compound & symmetry & system & theory & result \\
\hline
MgYSc4Se8 & R3m & neutral Mg-on-Se antisite (next to 1 Mg and 3 Sc), 28-atom cell & r2SCAN & DOS near EF (about ±0.4 eV) 0.609 states/eV per atom \\
CuAuO₂ & P6₃/mmc & - & BEEF-vdW & DOS near EF (about ±0.4 eV) 0.592 states/eV per atom; degree of spin polarisation around EF 3.84 %; largest local magnetic moment (spin contribution) 0.657 μ_B \\